DFT results

formula & space group & functional & magnetization M [μ_B/atom] \\
\hline
Y3Ru2Ga9 & Immm, orthorhombic & r²SCAN & 0.00 \\
Zn5Te4S & I-4, tetragonal & r²SCAN & 0.00 \\